Computed values

Formula & Space group & Case & Functional & Remark & Result \\
\hline
amorphous form of InGaZnO$_4$ & - & Ga atom (with a share of the trapped electrons; neighbours O at 1.81, 1.86 and 1.92 Å; nearest metal In at 2.59 Å; 2.5 Å from the defect) at interstitial H (charge -1; as a hydroxyl; nearest metals Zn at 2.4 Å, Zn at 2.5 Å, Ga at 2.5 Å, Ga at 2.5 Å and In at 2.8 Å) & LAK ΔSCF on r²SCAN geometries & not checked against measurements; a learned potential made the glass; metals trap two of the electrons, and in HSE06 such forms are almost never as stable as charge +1; without the cell's charged background, about 0.2 eV higher per unit of positive charge & XPS chemical shift ΔE$_b$ of the Ga 2p level relative to its mean in the defect-free film -0.55 eV \\
wurtzite GaN & P6$_3$mc, #186 & As$_{N}$-P$_{N}$ associate, charge +2, atom: Ga with 2 N at 1.85 Å, 1 P at 2.26 Å, 1 As at 2.33 Å and 1 Ga at 2.70 Å, 2.3 Å from the defect & HSE06 ΔSCF on r²SCAN geometries & such values missed their lab check, which had only other elements & ΔE$_B$(Ga 2p) relative to the perfect crystal 1.37 eV \\
beta-Ga$_2$O$_3$ & C2/m, #12 & Zn$_{Ga}$, charge -1, on the Ga site with 6 O at 1.94 to 2.07 Å, atom: Ga with 6 O at 1.90 to 2.10 Å, 3.0 Å from the defect & PBEsol ΔSCF on r²SCAN geometries & such values missed their lab check, which had only other elements & Ga 2p binding energy shift with respect to the corresponding site in the pristine bulk -0.49 eV; ΔE$_B$(Ga 2p) relative to the perfect-crystal Ga site average -0.56 eV \\
amorphous ternary oxide containing gallium and zinc in a mole ratio of 5 to 1 & - & Ga atom (neighbours O at 1.79, 1.87, 1.87, 2.03 and 2.22 Å; nearest metal Ga at 3.11 Å), defect-free, quenched sample 1 & r²SCAN ΔSCF & not checked against measurements; a learned potential made the glass & XPS chemical shift ΔE$_b$ of the Ga 2p level relative to its mean in the defect-free film -0.41 eV \\
amorphous Al$_2$O$_3$ on an amorphous InGaZnO$_4$ substrate & - & Ga atom (bonded to 4 O at 1.88 to 2.15 Å and 1 N at 2.04 Å; bonded to the added N; 1.1 Å into the amorphous InGaZnO4 from the interface) at an O vacancy with added N (charge +1; 0.1 Å into the amorphous InGaZnO4 from the interface) in a stack & HSE06 ΔSCF & atoms' shifts narrowly missed their lab check; one small model of the interface; includes a wider rearrangement of the stack & ΔBE(Ga 2p) vs. the interior mean of defect-free amorphous InGaZnO$_4$ 0.49 eV \\
amorphous In-Ga-Zn-O (In:Ga:Zn = 1:3:2) & - & Ga atom (neighbours O at 1.80, 1.82 and 1.85 Å; H at 1.67 Å; nearest metal Ga at 2.83 Å; 1.67 Å from the defect) at an O vacancy holding one H (charge +1; as H on metal; the missing O was bonded to 2 Ga and 1 Zn; nearest metals Ga at 2.0 Å, Ga at 2.0 Å, Zn at 2.9 Å, Ga at 3.2 Å and Ga at 3.3 Å) & HSE06 ΔSCF on r²SCAN geometries & not checked against measurements; a learned potential made the glass; without the cell's charged background, about 0.2 eV higher per unit of positive charge & XPS chemical shift ΔE$_b$ of the Ga 2p level relative to its mean in the defect-free film 0.69 eV \\
amorphous ternary oxide containing gallium and zinc in a mole ratio of 1 to 1 & - & Ga atom (neighbours O at 1.83, 1.84, 1.84 and 1.92 Å; nearest metal Zn at 2.74 Å), defect-free, quenched sample 2 & LAK ΔSCF on r²SCAN geometries & not checked against measurements; a learned potential made the glass & XPS chemical shift ΔE$_b$ of the Ga 2p level relative to its mean in the defect-free film 0.04 eV \\
amorphous In-Ga-Zn-O (In:Ga:Zn = 2:2:1) & - & metal with a share of the trapped electrons at interstitial H (charge -1; with two electrons trapped on metals) & HSE06 ΔSCF on r²SCAN geometries & not checked against measurements; a learned potential made the glass; without the cell's charged background, about 0.2 eV higher per unit of positive charge; some sites may ionize in a larger cell; some sites aren't minima in HSE06; some sites include a lasting rearrangement of the glass; most sites are probably less stable than at charge +1 & Ga 2p ⟨ΔE$_b$⟩ over 10 Ga sites (zero at the mean Ga binding energy of the film without defects) -0.61 eV; lowest Ga 2p chemical shift from the mean gallium binding energy in the defect-free film (10 sites where the atom is gallium) -0.83 eV; Ga 2p core-level binding energy shift relative to the Ga average in the defect-free film (maximum over 10 sites where the atom is Ga) -0.42 eV; In 3d ⟨ΔE$_b$⟩ over 39 In sites (zero at the mean In binding energy of the film without defects) -0.44 eV; lowest In 3d chemical shift from the mean indium binding energy in the defect-free film (39 sites where the atom is indium) -1.06 eV; In 3d core-level binding energy shift relative to the In average in the defect-free film (maximum over 39 sites where the atom is In) 0.03 eV \\
amorphous ternary oxide containing gallium and zinc in a mole ratio of 1 to 2 & - & Ga atom (with a share of the trapped electrons; neighbours O at 1.81, 1.93 and 1.93 Å; nearest metal Ga at 2.52 Å; 1.5 Å from the defect) at an O vacancy (charge 0; the missing O was bonded to 2 Ga and 1 Zn; nearest metals Ga at 1.5 Å, Ga at 1.6 Å, Zn at 2.0 Å, Zn at 2.7 Å and Zn at 3.6 Å) & LAK ΔSCF on r²SCAN geometries & not checked against measurements; a learned potential made the glass & XPS chemical shift ΔE$_b$ of the Ga 2p level relative to its mean in the defect-free film -0.12 eV \\
amorphous In-Ga-Zn oxide (In:Ga:Zn = 2:3:1) & - & metal with a share of the trapped electrons at interstitial H (charge -1; with two electrons trapped on metals) & LAK ΔSCF on r²SCAN geometries & not checked against measurements; a learned potential made the glass; without the cell's charged background, about 0.2 eV higher per unit of positive charge; some sites may ionize in a larger cell; some sites include a lasting rearrangement of the glass; most sites are probably less stable than at charge +1 & Ga 2p ⟨ΔE$_b$⟩ over 7 Ga sites (zero at the mean Ga binding energy of the film without defects) -0.69 eV; lowest Ga 2p chemical shift from the mean gallium binding energy in the defect-free film (7 sites where the atom is gallium) -0.90 eV; Ga 2p core-level binding energy shift relative to the Ga average in the defect-free film (maximum over 7 sites where the atom is Ga) -0.30 eV \\
amorphous In-Ga-Zn-O (In:Ga:Zn = 10:1:1) & - & Ga atom (neighbours O at 1.83, 1.85, 1.86 and 1.89 Å; nearest metal In at 3.21 Å), defect-free, quenched sample 3 & HSE06 ΔSCF on r²SCAN geometries & not checked against measurements; a learned potential made the glass & XPS chemical shift ΔE$_b$ of the Ga 2p level relative to its mean in the defect-free film 0.08 eV \\
GaN capped with SiO$_2$ on its polar surfaces & - & Ga atom (bonded to 3 N at 1.93 to 1.94 Å and 1 O at 1.94 Å; 0.9 Å into the GaN from the interface at the Ga face (0001) of GaN) in a stack & PBEsol ΔSCF on HSE06 geometries & atoms' shifts narrowly missed their lab check; one small model of the interface & ΔE$_B$(Ga 2p) referenced to the average line position inside the GaN 0.27 eV; initial-state shift ΔE$_B$ of the Ga 2p level relative to its mean in the interior of the GaN 0.04 eV; final-state term of ΔE$_B$(Ga 2p) relative to the mean line in the GaN interior 0.23 eV \\